First-principles data

At the GGA-PBE level, a 2D sheet of Mo2SSe2Te in P21/m, monoclinic (number of layers: 1) (remark: doubtful) shows an E_vac − E_CBM of 3.72 eV.
At the PW91 level, a (100)-oriented ordered InTe0.5S0.5 surface in Pmn21, orthorhombic (6.3 Å thick) shows an E_vac − E_CBM of 4.72 eV.
According to HSE06@PBE, a 2D sheet of ordered GaTe0.5Se0.5 in R3m, rhombohedral (number of layers: 1) (remark: doubtful) has an E_vac − E_CBM of 3.87 eV.
At the GGA-PBE level, a (11-20)-oriented Sn2SiGe3 surface in P3m1, trigonal (8.4-Å-thick slab passivated with hydrogen) shows an E_vac − E_CBM of 3.58 eV.
At the GGA-PBEsol level, the (010) surface of WPSb in Cmc21 (6.0 Å film) shows an E_vac − E_CBM of 4.67 eV.
According to PBE+D3(BJ), a (0001)-oriented alpha-quartz silica surface in P3221, trigonal (9.1 Å thick) has an E_vac − E_CBM of 4.60 eV. Experiment gives SiO2 (phase not stated) an electron affinity of 0.9 eV.
According to GGA-PBEsol, a (110)-oriented zinc-blende indium bismuthide surface (9.5 Å thick) has an E_vac − E_CBM of 3.93 eV.
At the HSE06@PBE level, a sheet of ZnWO4 in C2/c (1 layer) shows an E_vac − E_CBM of 3.52 eV.
At the GGA-PBEsol level, a (11-20)-oriented aluminum oxide surface in R3m, rhombohedral (6.0 Å thick) shows an E_vac − E_CBM of 2.70 eV. As measured, Al2O3 (phase not stated) has an electron affinity of 1.35 eV.
At the r2SCAN+D3(BJ) level, the (100) surface of α-CdSO4 in Pmn21 (9.8 Å film) shows an E_vac − E_CBM of 4.33 eV.
At the GGA-PBEsol level, the (001) surface of LiI in Fm-3m (8.9 Å film) shows an E_vac − E_CBM of 1.76 eV. When LiI (Fm-3m) is measured, the electron affinity is 1.4 eV.
According to GGA-PBEsol, a (110)-oriented ordered Hf0.5Ti0.5O2 surface in I41md, tetragonal (9.4 Å thick) has an E_vac − E_CBM of 4.66 eV.
According to GGA-PBEsol, a (11-20)-oriented Al3P2As surface in P3m1, trigonal (5.9 Å thick) has an E_vac − E_CBM of 5.22 eV.
According to PW91, a (10-10)-oriented hexagonal zinc telluride surface in P63mc, hexagonal (3.8 Å thick) has an E_vac − E_CBM of 3.40 eV. Experimentally, ZnTe (zincblende, F-43m) has an electron affinity of 3.53 eV (300 K).
According to HSE06@PBE, a (11-20)-oriented ordered Sn0.25Si0.75 surface in R3m, rhombohedral (6.1-Å-thick slab passivated with hydrogen) has an E_vac − E_CBM of 3.12 eV.
At the DFT-LDA level, a (110)-oriented CsCl-type cesium iodide surface in Pm-3m, cubic (9.6 Å thick) shows an E_vac − E_CBM of 1.82 eV. Experimentally, CsI (Pm-3m) has an electron affinity of 0.1 eV.
At the PBE+U+D3(BJ) level, a (100)-oriented Cu3In2AlO6 surface in C2/m, monoclinic (7.0 Å thick) shows an E_vac − E_CBM of 5.45 eV.
At the GGA-PBEsol level, a slab model of the (100) surface of hafnia (thickness: approx. 9 Å) shows an E_vac − E_CBM of 1.76 eV.
At the GGA-PBEsol level, a (11-20)-oriented InGa2AsSb2 surface in P3m1, trigonal (4.3 Å thick) shows an E_vac − E_CBM of 3.82 eV.
At the GGA-PBEsol level, a (001)-oriented BC8 carbon surface (8.9-Å-thick slab passivated with hydrogen) shows an E_vac − E_CBM of 0.93 eV.
At the GGA-PBEsol level, the (11-20) surface of InAlN2 in R3m (6.6 Å film) shows an E_vac − E_CBM of 4.33 eV.
According to rev-vdW-DF2, a 2D sheet of 1T-SnSSe (3 monolayers) (remark: doubtful) has an E_vac − E_CBM of 5.97 eV.
At the GGA-PBEsol level, the (11-20) surface of AuAgI2 in R3m (6.8 Å film) (remark: doubtful: the cells may differ in a second way, such as a distortion that only some of them made, so their differences needn't come from the stated change) shows an E_vac − E_CBM of 3.87 eV.
According to rVV10, a (110)-oriented tin disulfide surface in I-42d, tetragonal (10.9 Å thick) has an E_vac − E_CBM of 5.23 eV. As measured, SnS2 (P-3m1) has an electron affinity of 4.16 eV (single crystal, 300 K, slight surface contamination, possible band bending, XPS and IPES).